## BaIn2O4 in P2_1/m, No. 11, In(i) defect, in the growth that favours it most
r²SCAN with HSE06 band edges results
remark: further charges may be stable
defect formation energy E^f for a mid-gap Fermi level: 0.86 eV

## AgCuAl2Te4 in I-4
GW (G0W0 from r²SCAN) results
theoretical E_gap: 2.33 eV

## RbAu(SO4)2 in P-1, No. 2, at 300 K
r2SCAN meta-GGA results
50% thermal conductivity accumulation frequency at 100 nm grain size: 71 cm^-1

## BaNb2O3(PO4)2 in R-3c, No. 167, electrons
r²SCAN + spin-orbit coupling results
largest ratio of power factor to scattering time at 300 K: 26 ×10¹⁰ W/(m K² s)
largest ratio of power factor to scattering time at 600 K: 35 ×10¹⁰ W/(m K² s)
largest ratio of power factor to scattering time at 900 K: 40 ×10¹⁰ W/(m K² s)

## TiPtGa2 in Cmcm, No. 63
r2SCAN meta-GGA results
principal EFG component Vzz at the Pt site: 13.5 ×10²¹ V/m²
platinum electric field gradient (EFG) asymmetry parameter: 0.24

## Ta2Ru3Pt2 in C2/m, No. 12
r2SCAN meta-GGA results
tantalum electric field gradient (EFG) asymmetry parameter: 0.63
principal EFG component Vzz at the Pt site: 5.27 ×10²¹ V/m²
platinum electric field gradient (EFG) asymmetry parameter: 0.24

## buetschliite-type K2Mn(SeO3)2
r²SCAN + spin-orbit coupling results
orbital magnetic moment of manganese with spins along [1 2 −3]: 0.002 μ_B
orbital moment per Mn atom (M ∥ a): 0.002 μ_B

## RbUS2 in R-3m
r²SCAN+rVV10 results
cohesive energy: 5.01 eV per atom
total DOS at the Fermi energy: 0.15 per eV per atom
γ_bare: 1.36 mJ/(mol K²)
ρ_calc: 5.70 g/cc

## ThNi2 (10-10) [P6/mmm] on top of GeSb2Te4 (0001) [R-3m]
r²SCAN+rVV10 with HSE06 band edges results
remark: this method failed a lab check: a barrier's change between two metals on one substrate
n-type barrier height: 0.16 eV
p-type barrier height: -0.04 eV

## CaLaY in P4/nmm, No. 129
r2SCAN meta-GGA results
magnitude of the La quadrupole coupling constant: 19.9 MHz
position of the highest-frequency peak in the lanthanum NQR spectrum: 4.20 MHz
principal EFG component Vzz at the Y site: 1.13 ×10²¹ V/m²
yttrium electric field gradient (EFG) asymmetry parameter: 0.12

## La3FeIn3Ge2 in P-62m, No. 189
r2SCAN meta-GGA results
PDOS(EF) of lanthanum 5d orbitals per eV per atom of La: 0.55
PDOS(EF) of lanthanum 4f orbitals per eV per atom of La: 0.049
PDOS(EF) of iron 3d orbitals per eV per atom of Fe: 0.73
PDOS(EF) of indium 5s orbitals per eV per atom of In: 0.022
PDOS(EF) of indium 5p orbitals per eV per atom of In: 0.15
PDOS(EF) of germanium 4s orbitals per eV per atom of Ge: 0.013

## Mn3Br7Cl in P3m1, No. 156
r2SCAN meta-GGA results
T_Curie: 181 K
mean-field critical temperature: 220 K
Curie–Weiss temperature: 220 K
spin-wave bandwidth: 38 meV
spin-wave stiffness constant D: 160 meV Å²
exchange stiffness parameter: 2.9 pJ/m

## HfTi2Pd2 in I4/mmm, No. 139
r2SCAN meta-GGA results
principal EFG component Vzz at the Hf site: -9.87 ×10²¹ V/m²
hafnium electric field gradient (EFG) asymmetry parameter: 0.00
magnitude of the Hf quadrupole coupling constant: 805 MHz
position of the highest-frequency peak in the hafnium NQR spectrum: 172 MHz
principal EFG component Vzz at the Ti site: 2.12 ×10²¹ V/m²
titanium electric field gradient (EFG) asymmetry parameter: 0.00

## Cu2ZnSnSe4 (001) [I-4] covered by NaYS2 (10-14) [R-3m]
r²SCAN+rVV10 results
interface separation energy: 0.74 J/m²
smallest cross-interface atomic separation: 2.19 Å
interface dipole barrier: -0.95 eV

## Zr5CoSb3 in P63/mcm
r2SCAN meta-GGA results
remark: With all its spins parallel, the crystal lies 7.2 meV per spin above this order in r2SCAN, which is far less than in the model. So its spins don't follow the model, and none of these values can be relied on
Curie–Weiss temperature: -153 K

## Ca2Bi2O2Se3 in C2/m, No. 12
r²SCAN shifted to the HSE06 gap + spin-orbit coupling results
direct absorption coefficient at 589 nm: 19 per μm

## Ca3Au2Zn9 in Immm, No. 71, 197Au Mössbauer spectrum
r2SCAN meta-GGA results
gold quadrupole splitting Δ: 2.56 mm/s
principal EFG component Vzz at the Au site: 22.9 ×10²¹ V/m²
gold electric field gradient (EFG) asymmetry parameter: 0.57

## WPd2 in Immm, No. 71
r2SCAN meta-GGA results
minimum unscreened ħω_p over polarizations: 3.92 eV
lowest-energy plasmon: 23.01 eV
spectral extent of optical hyperbolicity: 0.03 eV

## Sr3Fe2TiO9 in P4/mmm, No. 123
r2SCAN meta-GGA results
mean-field critical temperature: 762 K
Curie–Weiss temperature: 762 K

## Na2DyBiS4 in P2/m, No. 10
HSE06 hybrid DFT results
remark: 4f levels left out
theoretical band-gap energy (incl. SOC): 2.22 eV
theoretical smallest direct gap including spin–orbit coupling (SOC): 2.35 eV

## Zr2CuGe4 in Cmcm, No. 63, holes
r²SCAN + spin-orbit coupling results
remark: The undoped crystal's own electrons and holes change the coefficient by 10 μV/K or more up to 10²¹ per cm³ at 300 K, up to 10²¹ at 600 K and up to 10²¹ at 900 K, and the second set's often at heavier doping and lower temperature too. Those values hang on the overlap, and on giving electrons and holes the same relaxation time
largest ratio of power factor to scattering time at 300 K: 0.93 ×10¹⁰ W/(m K² s)
largest ratio of power factor to scattering time at 600 K: 2.0 ×10¹⁰ W/(m K² s)
largest ratio of power factor to scattering time at 900 K: 3.2 ×10¹⁰ W/(m K² s)

## rhombohedral lanthanum aluminate, (Hf(Al)–N(O)) defect complex
HSE06 hybrid DFT results
remark: Hf_Al–N_O(+5) is lower with its parts further apart; Hf_Al–N_O(+5) may not be converged
E_bind for p-type limit, EF = Ev (positive means attraction): -0.89 eV

## Ga2AsSb (001) covered by Sc5Sn3
r²SCAN with HSE06 band edges results
remark: this method failed its lab check
n-type barrier height: 0.12 eV
p-type barrier height: 0.29 eV

## MnNiPtZn in I-4m2, No. 119
r2SCAN meta-GGA results
principal EFG component Vzz at the Pt site: 10.6 ×10²¹ V/m²
platinum electric field gradient (EFG) asymmetry parameter: 0.00